Task: estimate the MACE-MPA-0 (machine-learned potential) result for a neutral vacancy on the gold sublattice (V$_{Au}$) (site 2 of 2) in orthorhombic Au1 O3 Sc1 [Cmmm] (vs. pure elements, 30 atoms/cell).
Answer: formation energy E$_f$ 3.24 eV